Simulation summary

Task: estimate the PBEsol result for AgZnBi [C2/m] (+2.4% biaxial strain in the (010) plane, other dimensions held).
Answer: DOS within ~0.2 eV of E$_{F}$ 0.231 states/eV per atom, elastic strain energy 9.605 meV/atom and half-trace of the in-plane stress tensor (compression negative) 2.737 GPa

Q: What does r2SCAN give for Fe2Si2U [I4/mmm]?
A: The DOS within ~0.2 eV of E$_{F}$ is 0.698 states/eV per atom, the spin polarization near the Fermi level is 35.07 % and the largest local magnetic moment (spin contribution) is 2.102 Bohr magnetons.